Mo6Ti7 (No. 166) by SevenNet-l3i5 (machine-learned potential) (remark: without LO-TO splitting) -> highest optical phonon frequency at Γ 285 cm-1
CdSiCl6 (No. 148) by PBEsol (remark: without LO-TO splitting) -> highest optical phonon frequency at Γ 379 cm-1
YBi2S4I (No. 12) by PET-MAD-S 1.6 (machine-learned potential) (remark: doubtful: it relaxed to a cell whose proportions differ from the given one's by over 8%; without LO-TO splitting) -> highest optical phonon frequency at Γ 285 cm-1
AgLuSrSSe2 (No. 63) by SevenNet-0 (machine-learned potential) (remark: without LO-TO splitting) -> highest optical phonon frequency at Γ 222 cm-1
ULi2O4 (No. 65) by r2SCAN (remark: without LO-TO splitting) -> highest optical phonon frequency at Γ 718 cm-1
GaTa3C2 (No. 194) by PET-OMAD-S (machine-learned potential) (remark: without LO-TO splitting) -> highest optical phonon frequency at Γ 654 cm-1
PAt3 (No. 148) by rev-vdW-DF2 (remark: without LO-TO splitting) -> highest optical phonon frequency at Γ 255 cm-1
TaAlBa2O6 (No. 225) by MACE-MPA-0+D3(BJ) (machine-learned potential) (remark: without LO-TO splitting) -> highest optical phonon frequency at Γ 762 cm-1
C2H6Zn (No. 14), at 6 gigapascals by PET-OMat-S+D3(BJ) (machine-learned potential) (remark: without LO-TO splitting) -> highest optical phonon frequency at Γ 3117 cm-1
ZnCa2S3 (No. 164) by r2SCAN (remark: without LO-TO splitting) -> highest optical phonon frequency at Γ 332 cm-1
Co8WNbTa2 (No. 115) by SevenNet-0 (machine-learned potential) (remark: without LO-TO splitting) -> highest optical phonon frequency at Γ 330 cm-1
C4H4AlI3N2 (P-1) by PET-MAD-S 1.6+D3(BJ) (machine-learned potential) (remark: without LO-TO splitting) -> highest optical phonon frequency at Γ 3181 cm-1
Pb3Zn3S2Se4 (Cm) by MACE-MPA-0 (machine-learned potential) (remark: without LO-TO splitting) -> highest optical phonon frequency at Γ 278 cm-1
InSeS (No. 12) by PET-MAD-S 1.6+D3(BJ) (machine-learned potential) (remark: without LO-TO splitting) -> highest optical phonon frequency at Γ 325 cm-1
TaNa2CsSe4 (No. 121) by PET-MAD-S 1.6+D3(BJ) (machine-learned potential) (remark: without LO-TO splitting) -> highest optical phonon frequency at Γ 277 cm-1
Hf3Co4Ge4 (Immm) by SevenNet-l3i5 (machine-learned potential) (remark: without LO-TO splitting) -> highest optical phonon frequency at Γ 291 cm-1